First-principles data

Q: What does HSE give for a V_{Cr}[0] center in Hf₂WCr₃ (space group R3̄m) (24-atom supercell)?
A: The electronic density of states near the Fermi level (within about 0.4 eV) is 0.642 states/eV per atom.

Q: What does GGA-PBEsol give for Y₂Ni₄AlSi₃ (space group C222)?
A: The electronic density of states near the Fermi level (within about 0.4 eV) is 0.594 states/eV per atom.

Task: estimate the HISS result for Al substituting for Ga in V2GaC (space group P63/mmc) (1 in 8).
Answer: electronic density of states near the Fermi level (within about 0.4 eV) 0.424 states/eV per atom

Q: What does GGA-PBEsol give for a Zr_{Pa} center in fluorite protactinium(IV) oxide (1/8 substitution)?
A: The electronic density of states near the Fermi level (within about 0.4 eV) is 0.948 states/eV per atom.